{"formula": "ZnSiAs2", "sg": "P-42c", "xc": "G₀W₀@r2SCAN (with r2SCAN's spin-orbit coupling added)", "calculated least direct gap by G0W0 with spin-orbit coupling [eV]": 1.37, "calculated excess of the least direct gap over the band gap by G0W0 with spin-orbit coupling [eV]": 0.36}